First-principles data

Formula & Space group & Functional & Result \\
\hline
LaAg2Cl5 & C2/c & r2SCAN+rVV10 & hole mass (at 2° from [101]) 2.3 m_e; hole mass (along b) 4.1 m_e; hole mass (at 17° from [10−1]) 4.5 m_e \\
rubidium thallium palladium chloride RbTlPdCl4 & Pmmm, orthorhombic & r2SCAN+rVV10 & hole mass (along c) 1.8 m_e; hole mass (along b) 1.9 m_e; hole mass (along a) 2.3 m_e \\
aluminum selenide Al2Se3 & P3m1, trigonal & r2SCAN+rVV10 & hole mass (in the ab plane) 0.60 m_e; hole mass (along c) 30 m_e \\
C12H9NO4S2 & P-1, triclinic & r2SCAN+rVV10 & hole mass (along [1−1−1]) 1.3 m_e; hole mass (at 27° from [111]) 5.5 m_e \\
LiGeVTe3 & P21/m, monoclinic & r2SCAN+rVV10 & hole mass (along b) 0.89 m_e; hole mass (at 2° from the normal to the ab plane) 1.9 m_e; hole mass (at 2° from a) 3.5 m_e \\
C14H34N4O4 & P-1, triclinic & r2SCAN+rVV10 & hole mass (at 4° from b) 19 m_e \\
lanthanum silver gallium selenide La2AgGaSe5 & Cmc21, orthorhombic & r2SCAN+rVV10 & hole mass (along c) 1.0 m_e; hole mass (along a) 1.5 m_e; hole mass (along b) 4.8 m_e \\
thallium chromium ruthenium oxide TlCrRuO6 & P312, trigonal & DFT-r2SCAN & hole mass (in the ab plane) 2.1 m_e; hole mass (along c) 1.9 m_e \\
Rb3La(PO4)2 & P-3m1 & DFT-r2SCAN & hole mass (in the ab plane) 8.7 m_e \\
Na2UO2Cl4 & C2/m, monoclinic & r2SCAN+rVV10 & hole mass (at 4° from c) 4.3 m_e; hole mass (along b) 12 m_e; hole mass (at 4° from the normal to the bc plane) 24 m_e \\
La2MnSbO7 & Imma, orthorhombic & r2SCAN+U & hole mass (along c) 0.77 m_e; hole mass (along a) 5.4 m_e; hole mass (along b) 5.5 m_e \\
Ag2HgSiSe2S2 & Fmm2 & DFT-r2SCAN & hole mass (along a) 0.40 m_e; hole mass (along b) 1.0 m_e; hole mass (along c) 9.8 m_e \\
FeRuTe4 & P2/m & DFT-r2SCAN & hole mass (along b) 0.35 m_e; hole mass (at 5° from a) 0.47 m_e; hole mass (at 5° from the normal to the ab plane) 0.84 m_e \\
KMgAsI6 & P312, trigonal & r2SCAN+rVV10 & hole mass (in the ab plane) 4.5 m_e; hole mass (along c) 7.2 m_e \\
FeIn2SbO7 & Imma & r2SCAN+U & hole mass (along a) 2.1 m_e; hole mass (along b) 2.4 m_e; hole mass (along c) 49 m_e \\
RbCuThSe3 & Cmcm & r2SCAN+rVV10 & hole mass (along a) 0.51 m_e; hole mass (along c) 2.2 m_e; hole mass (along b) 20 m_e \\
NaGeBr3 & R3c & r2SCAN+rVV10 & hole mass (in the ab plane) 0.44 m_e; hole mass (along c) 0.39 m_e \\
cesium hafnium sulfide CsHfS3 & C2/c, monoclinic & r2SCAN+rVV10 & hole mass (normal to the ab plane) 4.2 m_e; hole mass (along a) 23 m_e; hole mass (along b) 33 m_e \\
CsTb2Ag3Se5 & Cmcm & r2SCAN+rVV10 & hole mass (along a) 0.24 m_e; hole mass (along c) 0.97 m_e; hole mass (along b) 1.9 m_e \\
C12H38B4N2O6 & P-1, triclinic & r2SCAN+rVV10 & hole mass (at 7° from c) 12 m_e; hole mass (at 7° from [1−10]) 15 m_e; hole mass (at 20° from [111]) 31 m_e \\
AgGeTaO5 & C2/c, monoclinic & DFT-r2SCAN & hole mass (at 15° from [101]) 4.3 m_e; hole mass (at 10° from [10−1]) 11 m_e; hole mass (along b) 11 m_e \\
sodium iron oxide Na3FeO3 & Cc, monoclinic & r2SCAN+U & hole mass (along b) 26 m_e; hole mass (at 7° from c) 32 m_e \\
Cs2Sc2Sb2O7 & P-3m1, trigonal & DFT-r2SCAN & hole mass (in the ab plane) 12 m_e; hole mass (along c) 3.5 m_e \\
Ta3TeI7 & P63mc, hexagonal & r2SCAN+rVV10 & hole mass (in the ab plane) 14 m_e; hole mass (along c) 5.3 m_e \\